First-principles data

PBEsol on HSE06 geometries run on monoclinic ZrO2 (space group P21/c), N on O's site next to interstitial H, charge -1, spin 1/2, on the O site with 3 Zr at a mean 2.09 Å, about C1 symmetry, nucleus: Zr with 7 O at 2.09 to 2.27 Å, 3.3 Å from the atom with the most spin (remark: not checked against measurements; this charge is never the stable one) finished: C_Q(⁹¹Zr) = -15.9 MHz
hybrid DFT (HSE06) run on ordered Hf0.5Zr0.5O2 (space group Pc, #7), nitrogen interstitial, polar orthorhombic phase, Hf and Zr in alternate (001) planes, charge 0, spin 1/2, about C1 symmetry, nucleus: Zr with 7 O at 2.02 to 2.25 Å and 1 N at 2.89 Å, 2.89 Å from the atom with the most spin finished: C_Q(⁹¹Zr) = -26.0 MHz, nuclear quadrupole coupling asymmetry η = 0.78, spin-up minus spin-down electron count in the atom's Voronoi cell = 0.008 electrons, net s-electron spin within the atom's projector augmented-wave sphere = 0.002 electrons, net p-electron spin within the atom's projector augmented-wave sphere = 0.001 electrons, d-projected spin magnetization within the atom's PAW sphere = 0.006 electrons